[hybrid DFT (HSE06)] Y8C3N in No. 166: c33 = 138.1 GPa, c44 = 24.19 GPa, Poisson's ratio (Voigt–Reuss–Hill average) = 0.254
[DFT (PBEsol)] MgLaIrGe2 in I-4m2: c33 = 189.7 GPa, c44 = 72.81 GPa, Poisson's ratio (Voigt–Reuss–Hill average) = 0.271, polycrystalline longitudinal elastic wave velocity v_l = 4.680 km/s, aggregate shear-wave velocity V_S = 2.623 km/s, Debye temperature from elastic constants = 324.5 K
[DFT (PBEsol)] RhTiAs in No. 189: c33 = 273.2 GPa, c44 = 86.78 GPa, Poisson's ratio (Voigt–Reuss–Hill average) = 0.322, polycrystalline longitudinal elastic wave velocity v_l = 5.994 km/s, aggregate shear-wave velocity V_S = 3.073 km/s, Debye temperature from elastic constants = 418.2 K
[DFT (PBEsol)] SrMgPt2Sn in I-4m2: c33 = 148.9 GPa, c44 = 29.83 GPa, Poisson's ratio (Voigt–Reuss–Hill average) = 0.363, polycrystalline longitudinal elastic wave velocity v_l = 3.679 km/s, aggregate shear-wave velocity V_S = 1.704 km/s, Debye temperature from elastic constants = 204.4 K
[DFT (PBEsol)] Nb2HfC3 in No. 164: c33 = 540.0 GPa, c44 = 241.6 GPa, Poisson's ratio (Voigt–Reuss–Hill average) = 0.208, polycrystalline longitudinal elastic wave velocity v_l = 7.732 km/s, aggregate shear-wave velocity V_S = 4.695 km/s, Debye temperature from elastic constants = 686.5 K
[DFT (PBEsol)] InTi3S6 in No. 148: c33 = 18.46 GPa, c44 = 11.94 GPa, Poisson's ratio (Voigt–Reuss–Hill average) = 0.163, polycrystalline longitudinal elastic wave velocity v_l = 4.008 km/s, aggregate shear-wave velocity V_S = 2.544 km/s, Debye temperature from elastic constants = 300.3 K
[DFT (PBEsol)] Ni2YMgSi2 in No. 164: c33 = 176.6 GPa, c44 = 63.19 GPa, Poisson's ratio (Voigt–Reuss–Hill average) = 0.263, polycrystalline longitudinal elastic wave velocity v_l = 6.403 km/s, aggregate shear-wave velocity V_S = 3.631 km/s, Debye temperature from elastic constants = 483.9 K
[DFT (PBEsol)] Mo5Nb2Ta in No. 139: c33 = 440.9 GPa, c44 = 85.44 GPa, Poisson's ratio (Voigt–Reuss–Hill average) = 0.315, polycrystalline longitudinal elastic wave velocity v_l = 5.948 km/s, aggregate shear-wave velocity V_S = 3.094 km/s, Debye temperature from elastic constants = 408.6 K
[DFT (PBEsol)] Ti5AuIn4 in P4/mmm: c33 = 167.8 GPa, c44 = 91.00 GPa, Poisson's ratio (Voigt–Reuss–Hill average) = 0.282, polycrystalline longitudinal elastic wave velocity v_l = 4.876 km/s, aggregate shear-wave velocity V_S = 2.688 km/s, Debye temperature from elastic constants = 340.5 K
[DFT (PBEsol)] FeNb3Zr2 in No. 166: c33 = 216.3 GPa, c44 = 52.42 GPa, Poisson's ratio (Voigt–Reuss–Hill average) = 0.356
[DFT (PBEsol)] InTa3 in No. 123: c33 = 219.8 GPa, c44 = 102.6 GPa, Poisson's ratio (Voigt–Reuss–Hill average) = 0.293, polycrystalline longitudinal elastic wave velocity v_l = 4.328 km/s, aggregate shear-wave velocity V_S = 2.343 km/s, Debye temperature from elastic constants = 295.1 K
[DFT (PBEsol)] Nb3C2 in No. 127: c33 = 461.7 GPa, c44 = 148.9 GPa, Poisson's ratio (Voigt–Reuss–Hill average) = 0.266, polycrystalline longitudinal elastic wave velocity v_l = 7.544 km/s, aggregate shear-wave velocity V_S = 4.259 km/s, Debye temperature from elastic constants = 618.9 K